Compound & System & Method & Si–Si distance to the leaving group [Å] \\
\hline
second intermediate in the aqueous cleavage of the Si-Si bond of Si(SiH3)2(OH)-SiH3 (a cluster model of silicon) by water & 4 further explicit waters, in pure water, associative path; at this point: adduct & B3LYP-D4/C-PCM & 2.465 \\